| crystal | case | method | remark | enthalpy at 298 K relative to the separated reactants [kJ/mol] |
|---|---|---|---|---|
| encounter complex for gas-phase conversion of ZnCl2 and Al(C2H5)3 into Zn(C2H5)Cl and Al(C2H5)2Cl by ligand exchange | spin singlet | r2SCAN-D4//ωB97X-D3(BJ) | not checked against measurements | -71.5 |